## BaPdO₃ (P6₃cm, no. 185)
r2SCAN shifted to the HSE06 gap results
refractive index at 589 nm (across c): 2.30
refractive index at 589 nm (along c): 2.65

## NaC₂O₂ (P2₁/c, no. 14)
r2SCAN shifted to the HSE06 gap results
refractive index at 589 nm (at 23° from a): 1.54
refractive index at 589 nm (along b): 1.92
refractive index at 589 nm (at 24° from c): 1.98